1. β-Si$_{3}$N$_{4}$ [#176], O interstitial defect next to an O interstitial defect, charge 0, C1 symmetry, atom: the defect's O with the longer distance to its nearest Si, with 2 Si as neighbours: r2SCAN (remark: further local modes may be missing) highest local vibrational mode (LVM) frequency with only this atom allowed to move 921 cm^-1, single-atom vibrational frequency along the axis of intermediate stiffness with all other atoms frozen 537 cm^-1, Einstein wavenumber along the softest principal axis (all other atoms fixed) 419 cm^-1
2. HfZrO$_{4}$ [#7], Co on the Hf site, total spin moment of 3 μB in the -2 charge state and 2 μB in the -3 charge state: HSE06 (remark: such energies were too low in their lab check) E$_{opt}$ (vertical), electron photoionization to the conduction band from charge -3 1.52 eV
3. bare Cu(111), reaction Si(nPr)(OMe)3 → C6H15O3Si* + H* (by C-H scission; Si(nPr)(OMe)3 = trimethoxy(propyl)silane), 1.48 nm² cell: optB88-vdW//r2SCAN+rVV10 (remark: not checked against measurements) energy of the adsorbed products relative to the separated reactants, with surface annealing -0.22 eV
4. the gas-phase reaction TiCl2(NMe2)2 → TiCl(NMe2)2 + Cl: a collision-limit estimate on ωB97M-V//PBE0-D3(BJ) (remark: not checked against measurements) upper bound on log10(k∞/s⁻¹) at 200 °C -29.9, upper bound on log10(k∞/s⁻¹) at 300 °C -21.7, upper bound on log10(k∞/s⁻¹) at 400 °C -16.0
5. low-density non-crystalline InGaZnO$_{4}$ (mass density 5.24 g/cm³), Ga atom (neighbours O at 1.80, 1.85, 1.87 and 1.99 Å; nearest metal Zn at 2.86 Å; 2.53 Å from the defect) at an O vacancy (charge +2; the missing O was bonded to 1 In, 1 Ga and 1 Zn; nearest metals In at 1.8 Å, Zn at 2.1 Å, Ga at 2.5 Å, Zn at 2.8 Å and Zn at 3.1 Å): HSE06 on r2SCAN geometries (remark: such values missed their lab check; a learned potential made the glass; includes a lasting rearrangement of the glass) quadrupole interaction constant C_Q of the ⁷¹Ga nucleus 35.0 MHz, asymmetry parameter of the nuclear quadrupole interaction 0.61
6. an isolated pair of neutral He and Nb atoms, lowest electronic state found: scalar-relativistic r2SCAN energy of the highest occupied orbital at an internuclear distance of 0.07 Å -4.43 eV, energy of the highest occupied orbital at an internuclear distance of 0.1 Å -4.41 eV, energy of the highest occupied orbital at an internuclear distance of 0.125 Å -4.41 eV, energy of the highest occupied orbital at an internuclear distance of 0.15 Å -4.43 eV, energy of the highest occupied orbital at an internuclear distance of 0.2 Å -4.51 eV, energy of the highest occupied orbital at an internuclear distance of 0.25 Å -4.56 eV
7. dissociative electron attachment to gas-phase OCH$_{2}$CF$_{3}$ yielding CF$_{3}$CH$_{2}$⁻ + O, parent molecule: 2,2,2-trifluoroethoxyl radical: r2SCAN-D4//ωB97X-D3(BJ) (remark: not checked against measurements) minimum energy thermochemically required for the reaction at 0 K 2.60 eV
8. Cp-to-CHCHCHCHCH conversion on Co(0001) (both species adsorbed): rev-vdW-DF2 C–C separation in the transition state of the bond undergoing scission 2.02 angstrom, magnitude of the imaginary vibrational wavenumber at the saddle point, slab kept rigid 401 cm^-1, q$_{Bader}$(ads) at the TS -0.78 e, ZPE correction to the forward barrier -0.09 eV
9. aqueous cleavage of the Si-N bond of Si(NH2)3-NHSiH3 (a cluster model of silicon nitride) by NH2OH (by its O), microsolvated by 3 extra waters, 1 mol/L etchant, associative route: r2SCAN-D4/SMD//B3LYP-D4 (remark: this method missed its lab check; the change with temperature is unreliable; ωB97M-V's Si-N barriers are far below those from measured etch rates) log10 of the Eyring rate constant per bond (s⁻¹) at 80 °C and 1 M etchant 2.8
10. formation of [Ru(C$_{2}$H$_{7}$NO)(H$_{2}$O)$_{4}$]³⁺ from [Ru(H$_{2}$O)$_{6}$]³⁺ and C$_{2}$H$_{7}$NO in aqueous solution with release of 2 H$_{2}$O, ligand, in any protonation state: ethanolamine: ωB97M-V/C-PCM//B3LYP-D4 with no outer waters (remark: the same calculation in ωB97M-V/SMD missed its lab check) log10 of the association constant at 25 °C 18.8
11. gaseous Ti(NEtMe), name: (ethylmethylamido)titanium: r2SCAN-D4//ωB97X-D3(BJ) (remark: not checked against measurements; a ground state's spin is unsure) ionization energy without geometry relaxation 5.98 eV, adiabatic IE with rearrangement upon ionization 5.69 eV, E(neutral) − E(anion) with both at the neutral equilibrium geometry 0.38 eV, adiabatic electron affinity (AEA) 0.46 eV
12. monoclinic ZrO$_{2}$, Ru interstitial defect, under the most favourable growth conditions for the dopant, Δμ_Ru = 0 eV relative to the elemental phase: r2SCAN with HSE06 band edges (remark: a lower state may be missing; an unsure finite-size correction; not checked against measurements) E$_{f}$(q = +5, E$_{F}$ = E$_{VBM}$) -5.30 eV, E$_{f}$(q = +4, E$_{F}$ = E$_{VBM}$) -4.93 eV, E$_{f}$(q = +3, E$_{F}$ = E$_{VBM}$) -3.65 eV
13. clean TiN(100) slab, surface Ti atom (bonded to 5 N, and to Cl of the adsorbate; 0.1 Å below the adsorbate-free surface's top heavy atom; one of 2 alike) beside intact adsorbed SiH2Cl2, adsorbed at a surface density of 0.86 × 10¹⁴ per cm²: r2SCAN on r2SCAN+rVV10 geometries (remark: at best metastable, as a reacted form is lower) ground-state Bader charge of Ti 1.81 e, Bader atomic charge q(Ti) in the core-hole final state, hole charge counted 1.43 e
14. gaseous AlCl2(dmp)⁺, doublet, cation of: dichloro(3-dimethylaminopropyl)aluminium: ωB97X-D3(BJ) distance from the aluminum centre to a ligand chlorine atom 2.064 angstrom, distance from the aluminum centre to a ligand carbon atom 2.298 angstrom, Al–N interatomic distance 1.955 angstrom, smallest angle between Al–C and Al–Cl bonds at the same Al atom 103 °, largest carbon–aluminum–chlorine bond angle 105 °, ∠C–Al–N 88 °
15. dissociative electron attachment to gas-phase CH$_{3}$F yielding CH$_{2}$F⁻ + H: r2SCAN-D4//ωB97X-D3(BJ) (remark: not checked against measurements) minimum energy thermochemically required for the reaction at 0 K 4.07 eV
16. N_O in amorphous In-Ga oxide (In:Ga = 3:1), threefold O site in the pristine host, with Ga at 1.82 Å and In at 2.23 and 2.24 Å: HISS (remark: a learned potential made the glass; not checked against measurements, and a related check on crystals missed; one site in one model) transition level ε(1+/1−) measured down from the CBM 0.85 eV, transition level ε(1+/1−) measured from the VBM 2.35 eV